DFT results

Ga2O3 (space group R-3c), corundum-type structure, in tension along [10-10], other stresses relaxed / HSE06 on r2SCAN geometries (remark: on a coarse k-mesh that may miss the band edges) / band gap (at r2SCAN's highest stress) 3.88 eV
vapor-phase conversion of HfH3Cl and SiH4 into HfH4 and SiH3Cl by exchange of ligands / ωB97M-V//ωB97X-D3(BJ) (remark: not checked against measurements) / reaction enthalpy at 298 K 135.6 kJ/mol / Gibbs energy of reaction at 100 °C and 1 bar 136.1 kJ/mol / Gibbs energy of reaction at 200 °C and 1 bar 136.2 kJ/mol / Gibbs energy of reaction at 300 °C and 1 bar 136.3 kJ/mol / Gibbs energy of reaction at 400 °C and 1 bar 136.4 kJ/mol